formula & symmetry & system & method & softest optical mode frequency at q = 0 (negative if unstable) [cm-1] \\
\hline
silver zinc tin sulfide & I4̄2m & - & LDA & 46.63 \\
Ta₅Fe & Cmmm & - & HSE06 & 108.8 \\
LaLi5F8 & I-4m2 & - & SevenNet-l3i5 (machine-learned potential) & -53.78 \\
titanium disulfide & P4₂/mnm & pressurized to 6 GPa & GFN1-xTB (tight binding) & -52.79 \\